formula & symmetry & case & functional & disordering temperature by a learned potential's cluster expansion, scaled to DFT [K] & share of antisites at 1000 K by a learned potential's cluster expansion, scaled to DFT [%] & ordering energy by a learned potential's cluster expansion, scaled to DFT [meV per atom] \\
\hline
NiCuSn$_2$ & P6$_3$/mmc & pair: Cu Ni & PET-OMATPES scaled to r2SCAN, in a cluster expansion on structures that the potential relaxed and DFT didn't & 2506 & 2.6 & 73 \\